Calculated properties

Formula & Space group & Method & Result \\
\hline
Ti2Au8Zn & C2/m & r2SCAN & shortest Au–Zn distance 2.61 Å; shortest Ti–Au distance 2.71 Å; smallest gold–gold separation d$_{min}$ 2.78 Å \\
orthorhombic Zn$_{3}$MnO$_{4}$ & No. 31 & HSE06 & calculated E$_{g}$ 1.62 eV \\
RbTlSe5 & Cm & r²SCAN+rVV10 & ∂E$_{g}$/∂p -62.0 meV/GPa; calculated dE_g/d ln V 1.50 eV; calculated slope of the minimum direct gap vs. ln(V/V$_{0}$) 0.79 eV; B 24.2 GPa \\
monoclinic BaTc(PO$_{4}$)$_{2}$ & No. 12 & r2SCAN & electron effective mass for density of states calculations 9.8 m_0; CB effective density of states at 300 K 7.6e+20 cm⁻³; energy distance to the next-lowest conduction band with the same spin orientation 0.14 eV; valence-band hole effective mass 4.7 m_0; m*$_{DOS}$,h 6.4 m_0; effective density of states for holes at T = 300 K 4.1e+20 cm⁻³ \\
cubic CoSc$_{2}$O$_{4}$ & No. 227 & r²SCAN+U & electron effective mass m* 5.60 m_0 \\
ZrVIr & Imma & r2SCAN & mean Bader charge on zirconium atoms 1.53 e; mean Bader charge on vanadium atoms 0.54 e; mean Bader charge on iridium atoms -2.07 e \\
monoclinic Y$_{3}$RuAg & No. 12 & r2SCAN & electronic DOS at the Fermi energy 0.60 per eV per atom \\
orthorhombic Eu$_{5}$Sn$_{2}$As$_{6}$ & No. 55 & r²SCAN+rVV10 & average Bader volume per Eu atom 20.9 Å3; average Bader volume per Sn atom 23.8 Å3; average Bader volume per As atom 32.9 Å3 \\
K2ReCl5F & I4mm & r²SCAN+rVV10 & shortest Re–F distance 1.95 Å; shortest Re–Cl distance 2.34 Å; shortest K–Cl distance 3.37 Å \\
tetragonal Ca$_{2}$LaSbN & No. 123 & r2SCAN & shear modulus G 45.4 GPa; tensile modulus 111 GPa; Poisson's ratio 0.23; calculated density 4.89 g/cm^3; B 67.8 GPa; universal anisotropic index 0.14 \\
Ag2GeTe3 & Cc & r²SCAN+rVV10 & second-order elastic constant C$_{11}$ 53.4 GPa; second-order elastic constant C$_{12}$ 26.1 GPa; second-order elastic constant C$_{13}$ 22.8 GPa; second-order elastic constant C$_{22}$ 71.1 GPa; second-order elastic constant C$_{23}$ 27.9 GPa; second-order elastic constant C$_{33}$ 62.2 GPa \\
tetragonal Cs$_{3}$SiF$_{7}$ & No. 127 & r2SCAN & electron effective mass m* 0.46 m_0 \\